Simulation summary

Q: What does DFT (r2SCAN) give for FeNi3Ge4 (Pm)?
A: The theoretical band gap is 0.00 eV.

Q: What does DFT (r2SCAN) give for RbCa2Mo2ReO12 (C2/c)?
A: The volume is 14.5 Å³ per atom.

Q: What does DFT (r2SCAN) give for Ge3Sb2O9 (P63/m)?
A: The net moment is 0.00 μB per atom.

Q: What does hybrid DFT (HSE06) give for MnP-type WP (Pnma)?
A: The net moment is 0.00 μB per atom.